Simulation summary

We ran HSEsol on Nb$_{7}$Mo (space group No. 139) and found that its theoretical band gap E$_{g}$ is 0.00 eV.
We ran rMS-RPBEl on Ti5Ga3 (space group Cmmm) and found that its theoretical band gap E$_{g}$ is 0.00 eV.